Ga1 Ir1 Mg1 (I4mm, No. 107), (001) in-plane biaxial strain of +1% / rSCAN / density of electronic states g(E) within roughly 0.2 eV on either side of the Fermi level: 0.402 states/eV per atom / average v_F: 3.468 10⁵ m/s
K1 Mg4 Sr1 (F4̄3m, No. 216) / DFT-HSE06 (remark: doubtful) / density of electronic states g(E) within roughly 0.2 eV on either side of the Fermi level: 0.689 states/eV per atom
N1 Sc2 Zn1 Zr1 (P4/mmm, No. 123) / N12 / density of electronic states g(E) within roughly 0.2 eV on either side of the Fermi level: 0.406 states/eV per atom
Zr2Nb2Zn (I4/mmm) / BLYP / density of electronic states g(E) within roughly 0.2 eV on either side of the Fermi level: 1.124 states/eV per atom
Ca2 Pt3 Rh1 (R3̄m, No. 166), under +4.5% shear between [11̄00] and [0001] / DFT-PBEsol / density of electronic states g(E) within roughly 0.2 eV on either side of the Fermi level: 0.416 states/eV per atom / strain energy per atom: 7.794 meV/atom / shear stress component: 3.085 GPa
Ge1 Pt1 Zr1 (P6̄m2, No. 187) / TM / density of electronic states g(E) within roughly 0.2 eV on either side of the Fermi level: 0.372 states/eV per atom / average v_F: 5.443 10⁵ m/s / structural energy difference relative to the F4̄3m form: -40.07 meV/atom
N2 Nb1 Ti1 (I4₁/amd, No. 141) / DFT (LDA) / density of electronic states g(E) within roughly 0.2 eV on either side of the Fermi level: 0.454 states/eV per atom
Nb2 Ti1 (Cmcm, No. 63) / DFT-PBEsol / density of electronic states g(E) within roughly 0.2 eV on either side of the Fermi level: 1.532 states/eV per atom